DFT results

Conduction electrons in B9MgN in R-3m, No. 166 was studied in HSE06 + spin-orbit coupling, where its maximum power factor per unit relaxation time (PF/τ) at 300 K equals 9.8 ×10¹⁰ W/(m K² s), its maximum power factor per unit relaxation time (PF/τ) at 600 K equals 33 ×10¹⁰ W/(m K² s) and its maximum power factor per unit relaxation time (PF/τ) at 900 K equals 64 ×10¹⁰ W/(m K² s).
Holes in L12 Al3Lu was studied in HSE06 + spin-orbit coupling, where its maximum power factor per unit relaxation time (PF/τ) at 300 K equals 0.12 ×10¹⁰ W/(m K² s), its maximum power factor per unit relaxation time (PF/τ) at 600 K equals 0.12 ×10¹⁰ W/(m K² s) and its maximum power factor per unit relaxation time (PF/τ) at 900 K equals 0.087 ×10¹⁰ W/(m K² s).
Within r2SCAN + spin-orbit coupling, electrons in NaLiY2F8 in Cmcm is found to have a maximum power factor per unit relaxation time (PF/τ) at 300 K of 3.3 ×10¹⁰ W/(m K² s), a maximum power factor per unit relaxation time (PF/τ) at 600 K of 8.9 ×10¹⁰ W/(m K² s) and a maximum power factor per unit relaxation time (PF/τ) at 900 K of 15 ×10¹⁰ W/(m K² s).
Within HSE06 + spin-orbit coupling, holes in Ag2BaF8Ti in P2/m, No. 10 (remark: The holes are so heavy that they may hop rather than move in bands, which the calculation assumes) is found to have a maximum power factor per unit relaxation time (PF/τ) at 300 K of 8.3 ×10¹⁰ W/(m K² s), a maximum power factor per unit relaxation time (PF/τ) at 600 K of 5.9 ×10¹⁰ W/(m K² s) and a maximum power factor per unit relaxation time (PF/τ) at 900 K of 4.4 ×10¹⁰ W/(m K² s).
Within HSE06 + spin-orbit coupling, holes in Al2H8Mg in P-3m1, No. 164 is found to have a maximum power factor per unit relaxation time (PF/τ) at 300 K of 31 ×10¹⁰ W/(m K² s), a maximum power factor per unit relaxation time (PF/τ) at 600 K of 72 ×10¹⁰ W/(m K² s) and a maximum power factor per unit relaxation time (PF/τ) at 900 K of 90 ×10¹⁰ W/(m K² s).
Within r2SCAN + spin-orbit coupling, conduction electrons in Bi2MgO6Pt in P2_1/c, No. 14 is found to have a maximum power factor per unit relaxation time (PF/τ) at 300 K of 12 ×10¹⁰ W/(m K² s), a maximum power factor per unit relaxation time (PF/τ) at 600 K of 31 ×10¹⁰ W/(m K² s) and a maximum power factor per unit relaxation time (PF/τ) at 900 K of 44 ×10¹⁰ W/(m K² s).
Within r2SCAN + spin-orbit coupling, conduction electrons in clinobarylite (BaBe2O7Si2) is found to have a maximum power factor per unit relaxation time (PF/τ) at 300 K of 2.8 ×10¹⁰ W/(m K² s), a maximum power factor per unit relaxation time (PF/τ) at 600 K of 7.7 ×10¹⁰ W/(m K² s) and a maximum power factor per unit relaxation time (PF/τ) at 900 K of 14 ×10¹⁰ W/(m K² s).
Within r2SCAN + spin-orbit coupling, conduction electrons in CuSSeY in P3m1, No. 156 is found to have a maximum power factor per unit relaxation time (PF/τ) at 300 K of 37 ×10¹⁰ W/(m K² s), a maximum power factor per unit relaxation time (PF/τ) at 600 K of 79 ×10¹⁰ W/(m K² s) and a maximum power factor per unit relaxation time (PF/τ) at 900 K of 110 ×10¹⁰ W/(m K² s).